Calculations on solid Lu(C9H15O2)3(bipy) (C9H15O2 has SMILES CC(C)C(=O)C=C([O-])C(C)C) (molecular crystal, space group P-1, 4 formula units per primitive cell, hypothetical packing copied from the Er analogue) with rev-vdW-DF2 yield a mean Lu-O bond length of 2.263 Å, a mean Lu-N bond length of 2.516 Å, a min. intermol. O-H dist. of 2.33 Å, a min. intermol. C-H dist. of 2.64 Å, a min. intermol. H-H dist. of 2.13 Å and a min. intermol. Lu-C dist. of 4.20 Å.